First-principles data

Ni on Si's site in 4H-SiC (P63mc) (on the hexagonal site of Si, net spin 1 μB at charge +1 and 2 μB at charge 0) was studied in DD-r2SCAN (remark: from an extrapolated curve; such barriers missed their lab check, and real ones can be far lower), where its classical capture barrier from the configuration-coordinate curves (hole capture at charge 0) equals 0.07 eV.
Within HSE06 on r2SCAN geometries, a Ga atom (bonded to 4 O; to 5 O without the defect; 3.12 Å from the defect) at interstitial H (charge -1; as a hydroxyl; nearest metals Ga at 2.5 Å, In at 2.6 Å, Ga at 2.7 Å, Ga at 3.0 Å and Ga at 3.1 Å) in a-In-Ga-O (cation ratio In:Ga = 1:5) (remark: such values missed their lab check; a learned potential made the glass; metals trap two of the electrons, and in HSE06 such forms are almost never as stable as charge +1; the sign means little, as η is near 1) is found to have a quadrupole coupling C_Q of ⁷¹Ga of -25.9 MHz.
an O vacancy with added 2 Cl near the interface of amorphous Al2O3 on amorphous InGaZnO4 (0.6 Å into the amorphous Al2O3 from interface 1) was studied in r2SCAN meta-GGA (remark: one site in one model; a lower structure may be missing; not checked against measurements), where its binding energy (positive if bound) relative to 2 free Cl atoms (charge +2 before and after) equals 1.02 eV, its binding energy (positive if bound) relative to 2 free Cl atoms (Fermi level at the VBM of amorphous InGaZnO4) equals 1.02 eV, its binding energy (positive if bound) relative to 2 free Cl atoms (Fermi level at mid-gap of amorphous InGaZnO4) equals 2.51 eV and its binding energy (positive if bound) relative to 2 free Cl atoms (Fermi level at the CBM of amorphous InGaZnO4) equals 4.02 eV.
gaseous HtBu-amd (name: N,N'-di-tert-butylacetamidine) was studied in binary-encounter-Bethe (BEB) theory on Hartree-Fock orbitals with an ωB97M-V threshold (remark: not checked against measurements), where its total electron-impact ionization cross section at 50 eV equals 27.8 Å², its total electron-impact ionization cross section at 70 eV equals 29.8 Å², its total electron-impact ionization cross section at 100 eV equals 29.2 Å², its total electron-impact ionization cross section at 200 eV equals 23.3 Å², its total electron-impact ionization cross section at 500 eV equals 13.7 Å² and its total electron-impact ionization cross section at 1000 eV equals 8.31 Å².
Al(CH3)(ads) on Mo(321) was studied in rev-vdW-DF2 (remark: this method missed its lab check), where its formation energy (against Al(s), CH4(g) and H2(g)) equals -1.16 eV.
the aqueous cleavage of the Ge-O bond of GeH2(GeH3)-OH (a cluster model of germanium) by H2O2 (keeping its O-O bond) (3 further explicit waters, etchant at 1 mol/L, associative path) was studied in ωB97M-V/SMD//B3LYP-D4 (remark: this method missed its lab check), where its Gibbs energy barrier at 25 °C (largest rise from the reactants or any minimum reached first) equals 98.6 kJ/mol, its log10 of the Eyring rate per bond in s⁻¹ (25 °C, 1 mol/L of etchant) equals -4.5 and its log10 of the second-order Eyring rate constant per bond in L mol⁻¹ s⁻¹ (25 °C, dilute limit) equals -4.5.
An O atom (neighbours Ga at 1.83 Å (which has 5 O), Zn at 1.94 Å (4 O), Zn at 2.04 Å (5 O); 2.35 Å from the defect) at an O vacancy holding two H (charge +1; as two H on metals; the missing O was bonded to 3 Ga and 1 Zn; nearest metals Ga at 1.8 Å, Ga at 2.0 Å, Ga at 2.4 Å, Zn at 2.5 Å and Ga at 3.5 Å) in amorphous In-Ga-Zn-O (In:Ga:Zn = 1:4:1) was studied in LAK on r2SCAN geometries (remark: a learned potential made the glass; the structure isn't a minimum in HSE06; this form is never the stable one in HSE06), where its net s spin on the atom (in its PAW sphere) equals 0.004 electrons and its net p spin on the atom (in its PAW sphere) equals 0.069 electrons.
Within HSE06 hybrid DFT, an O vacancy near the interface between amorphous Al2O3 and bixbyite In2O3(001), Al2O3 on top (7.3 Å into the bixbyite In2O3 from interface 1, total charge +1, reaction: H in the O vacancy → the vacancy + H on a nearby anion) (remark: one path at one site in one model; not checked against measurements) is found to have a forward barrier of 1.67 eV, a reverse barrier of 0.80 eV and a reaction energy (final less initial state) of 0.87 eV.
Within r2SCAN ΔSCF, F on O's site in monoclinic ZrO2 (P21/c) (charge +1, on the O site with 3 Zr at 2.05 to 2.16 Å, atom: Zr with 6 O at 2.05 to 2.24 Å and 1 F at 2.20 Å, 2.2 Å from the defect) (remark: such values missed their lab check, which had only other elements) is found to have a core-level Zr 3d binding-energy shift (relative to the perfect crystal) of 0.48 eV, an initial-state part of the Zr 3d shift (relative to the perfect crystal) of 0.45 eV and a final-state (screening) part of the Zr 3d shift (relative to the perfect crystal) of 0.03 eV.
Within RPBE//rev-vdW-DF2, the elementary step TiI* → Ti* + I* on the (100) surface of TiN with mixed N/Ti termination (remark: this method puts whole depositions too far uphill) is found to have a reaction energy (each species adsorbed separately) of 1.00 eV.
A Hf atom (in Cl2Hf; bonded to 2 Cl, and to 2 O of the surface) of the adsorbed product of the step O-H* + O-HfCl3* → (O)2HfCl2* + HCl (earlier: HfCl4 binds at O-H and loses Cl as HCl) on amorphous InGaZnO4 with 6.9 OH per nm² (coverage 0.86 per nm²) was studied in r2SCAN ΔSCF on r2SCAN+rVV10 geometries (remark: not checked against measurements; one small patch, and a learned potential made the glass; the surface is metastable, as it has a lower form; the product may have lower forms; less sure for a transition metal in a compound), where its core-level Hf 4f7/2 binding-energy shift (relative to Hf bonded to 4 Cl in gaseous HfCl4) equals -3.39 eV, its initial-state part of the Hf 4f7/2 shift (relative to Hf bonded to 4 Cl in gaseous HfCl4) equals -2.49 eV and its final-state (screening) part of the Hf 4f7/2 shift (relative to Hf bonded to 4 Cl in gaseous HfCl4) equals -0.90 eV.
gaseous SnMe3(CH2tBu) (name: trimethyl(neopentyl)tin) was studied in B2GP-PLYP-D3(BJ)//ωB97X-D3(BJ) (remark: not checked against measurements), where its vertical ionization energy equals 8.98 eV and its adiabatic ionization energy equals 8.07 eV.
In-O bond breaking by HF2⁻(aq) in In2O3 modeled as an In(OH)2(H2O)-OIn(OH)2(H2O) cluster (3 further explicit waters, etchant at 1 mol/L, a path on which the metal first binds the new group) was studied in r2SCAN-D4/SMD//B3LYP-D4 (remark: this method missed its lab check; includes the metal's uptake of water; the metal may hold too few waters; forms with a further bridge, which can be much lower, were left out), where its Gibbs energy of the product complex relative to the separated reactants (25 °C) equals -64.9 kJ/mol.
Interstitial Hf in diamond cubic Si (Fd-3m) (net spin 2 μB at charge +2 and 3 μB at charge +1) was studied in HISS + one-dimensional multiphonon theory with HSE06 coupling (remark: the spin is unsure; from an extrapolated curve; other routes probably dominate; such values missed their lab check badly, and real capture can be far faster), where its direct multiphonon capture cross-section at 300 K (hole capture at charge +1) equals 5.6e-23 cm².
the bond scission of adsorbed SiHF2 that gives SiF2* and H* on rhodium (211) was studied in RPBE//rev-vdW-DF2 (remark: the saddle is mainly another motion than the bond's breaking), where its activation barrier from the adsorbed reactant equals 0.01 eV.
Within r2SCAN meta-GGA, an In atom (neighbours O at 2.11, 2.14, 2.20 and 2.28 Å; H at 1.80 Å; nearest metal Zn at 3.19 Å; 1.76 Å from the defect) at an O vacancy holding one H (charge +1; as H on metal; the missing O was bonded to 1 In, 1 Ga and 1 Zn; nearest metals In at 1.8 Å, Zn at 2.5 Å, Ga at 2.6 Å, In at 3.2 Å and Zn at 3.4 Å) in amorphous In-Ga-Zn oxide (In:Ga:Zn = 1:1:4) (remark: not checked against measurements; a learned potential made the glass; without the cell's charged background, about 0.2 eV higher per unit of positive charge; with the core hole its sign may differ) is found to have an initial-state In 1s binding-energy shift (relative to its element's mean in the defect-free film) of 0.32 eV and an initial-state In 1s binding-energy shift (relative to the same atom without the defect) of 0.30 eV.